r²SCAN+rVV10 run on GaF3(01-12) + 1 GaF3 unit, added Ga atom (originally bonded to 6 F) carrying 3 C2H5 (the surface has 3 F fewer), 2.01 nm² cell (remark: a state may be metastable) finished: Bader charge of the Ga atom = 1.38 e, total Bader charge of the ligands = -0.89 e, outward displacement of the Ga atom = 1.31 Å, length of the Ga atom's shortest bond to the surface = 2.00 Å, number of the Ga atom's remaining bonds to the surface = 1
r²SCAN+rVV10 run on 3/4-ML Cl-covered GaN(0001) (ML = one Cl per top Ga), top Ga atom (originally bonded to 3 N and 2 Cl) carrying 2 HCOO (the surface has 2 Cl fewer), 1.05 nm² cell (remark: a state may be metastable; the polar slab has an unscreened field) finished: Bader charge of the Ga atom = 1.83 e, total Bader charge of the ligands = -1.34 e, outward displacement of the Ga atom = 2.92 Å, length of the Ga atom's shortest bond to the surface = 2.19 Å, number of the Ga atom's remaining bonds to the surface = 1